According to r2SCAN, Zr2GeSiO8 [C2/m, #12] has a directionally averaged hole effective mass (harmonic mean) of 1.753 m_0.
At the PBEsol level, β-Li2BeSiO4 (+2.25% [010] uniaxial strain, lateral dimensions fixed) shows a total energy per atom referenced to zero strain of 2.539 meV/atom and a uniaxial stress (+ tensile, − compressive) of 4.601 GPa.
According to EAM (force field), Fe4Co3Pt [P4/mmm] (remark: doubtful: it relaxed to a cell whose proportions differ from the given one's by over 8%) has a G_Hill of 74.88 GPa, a Young's modulus (Voigt–Reuss–Hill average) of 200.6 GPa, an elastic stiffness constant C11 of 256.5 GPa, an elastic stiffness constant C12 of 192.2 GPa, an elastic stiffness constant C13 of 183.8 GPa and an elastic stiffness constant C33 of 242.3 GPa.
According to HSE03, Ba2HfZrO6 [P4/mmm] has a computed smallest direct gap of 4.784 eV.